Calculated properties

step in which adsorbed CH2CC and adsorbed O react to give adsorbed CHCC and adsorbed OH on Mo(111) / harmonic transition-state theory on RPBE//rev-vdW-DF2 / base-10 logarithm of the per-site forward rate constant in s⁻¹ at 200 °C and unit coverages 1.6 / base-10 logarithm of the per-site forward rate constant in s⁻¹ at 300 °C and unit coverages 3.6 / base-10 logarithm of the per-site forward rate constant in s⁻¹ at 400 °C and unit coverages 5.0 / log10 of the reverse rate coefficient in s⁻¹ per surface site at 300 °C, for unit coverages of the reacting species 6.9
conversion of surface-bound cyclo[C(CHCH)CH(O)CHCHCHCH] to cyclo[C(CHC)CH(O)CHCHCHCH] by O adatoms, with OH* as co-product, on Ru(10-11) / harmonic transition-state theory on RPBE//rev-vdW-DF2 / base-10 logarithm of the per-site forward rate constant in s⁻¹ at 200 °C and unit coverages 0.4 / base-10 logarithm of the per-site forward rate constant in s⁻¹ at 300 °C and unit coverages 2.5 / base-10 logarithm of the per-site forward rate constant in s⁻¹ at 400 °C and unit coverages 4.0 / log10 of the reverse rate coefficient in s⁻¹ per surface site at 300 °C, for unit coverages of the reacting species 3.8
elementary step CH2CH(CH2)O* + * → CH2CHCH2* + O* on Rh(211) / harmonic transition-state theory on rev-vdW-DF2 (remark: this method missed its lab check on barriers) / 200 °C forward rate constant, log10(k/s⁻¹) 10.0 / 300 °C forward rate constant, log10(k/s⁻¹) 10.6 / 400 °C forward rate constant, log10(k/s⁻¹) 11.0 / log10 of the reverse rate coefficient in s⁻¹ per surface site at 300 °C, for unit coverages of the reacting species -3.3
dissociation of IrCl(CO)2* into IrCl(CO)* and CO* on the Ir(111) surface precovered with CO at 3.9 nm⁻², 1.03 nm² surface supercell / harmonic transition-state theory on rev-vdW-DF2 (remark: this method missed its lab check on clean surfaces' barriers; the barrier may be too high, as the path starts above the reactants' lowest state) / 200 °C forward rate constant, log10(k/s⁻¹) 8.2 / 300 °C forward rate constant, log10(k/s⁻¹) 9.0 / 400 °C forward rate constant, log10(k/s⁻¹) 9.5 / log10 of the reverse rate coefficient in s⁻¹ per surface site at 300 °C, for unit coverages of the reacting species 7.9